Calculated properties

r2SCAN and r2SCAN+rVV10 predicts that ZnInAlTeSe3 (space group P1) (remark: signs depend on the cell's orientation) has an EO coefficient r63 of -4.26 pm/V, an EO coefficient r41 of -3.34 pm/V, an EO coefficient r52 of -3.34 pm/V, an EO coefficient r23 of -1.10 pm/V, an EO coefficient r11 of -1.07 pm/V and an EO coefficient r53 of -0.73 pm/V.
r²SCAN predicts that CaGa2Sb2O7 (space group R32) (remark: signs depend on the cell's orientation) has an EO coefficient r11 of 3.20 pm/V and an EO coefficient r41 of 0.75 pm/V.
r²SCAN gives SrO3 (space group Aea2) (remark: signs depend on the cell's orientation) an EO coefficient r33 of 2.83 pm/V, an EO coefficient r51 of -2.65 pm/V, an EO coefficient r42 of -1.58 pm/V, an EO coefficient r23 of -1.26 pm/V and an EO coefficient r13 of -0.85 pm/V.
r²SCAN gives La2O2(SeO3) (space group Pc) (remark: signs depend on the cell's orientation) an EO coefficient r21 of 0.21 pm/V, an EO coefficient r23 of 0.14 pm/V, an EO coefficient r42 of 0.03 pm/V and an EO coefficient r62 of 0.01 pm/V.